Computed values

Q: What does r2SCAN+rVV10 give for CsBr2F in P21/m?
A: The shear modulus is 4 GPa and the Young's modulus is 10.9 GPa.

Q: What does r2SCAN give for MgHAsO4 in Pm, No. 6?
A: The magnetic moment is 0.00 μB per atom.

Q: What does r2SCAN+D3 give for enargite-type Cu3PSe4?
A: The magnetic moment is 0.00 μB per atom.

Task: estimate the PBE result for TiNiB2 in Pnma, No. 62.
Answer: formation energy -0.72 eV per atom

Experiment gives Dy2O3 (Ia-3) a density of 8.16 g/cm³.
Q: What does r2SCAN give for Dy2O3 in R-3?
A: The density is 8.04 g/cm³ and the energy above competing phases is 116 meV/atom.

Task: estimate the r2SCAN+U result for CeSiBO5 in P31 (remark: the magnetic order is undecided).
Answer: magnetic moment 0.12 μB per atom

Q: What does r2SCAN+U give for LiNiCoO4 in P4_122, No. 91?
A: The magnetic moment is 0.00 μB per atom.

Q: What does PBE give for CeMg3Al5 in Imma, No. 74?
A: The formation energy is -0.15 eV per atom.

Q: What does r2SCAN+D4 give for W2TeSeS2 in Pmn2_1, No. 31?
A: The exfoliation energy is 23.3 meV/Å².

Task: estimate the r2SCAN result for Nb2AuC in P63/mmc.
Answer: density 10.95 g/cm³, energy above competing phases -8 meV/atom and states at Fermi level 0.51 per eV per atom

Task: estimate the r2SCAN result for VO in Pmmn.
Answer: magnetic moment 0.00 μB per atom

Q: What does r2SCAN give for U2Mo in Fmmm, No. 69?
A: The largest atomic moment is 0.12 μB, the magnetisation is 0.00 T, the size of the spin polarisation at Fermi level is 0.0 % and the lead of parallel spins over the best other order is -9 meV per magnetic atom.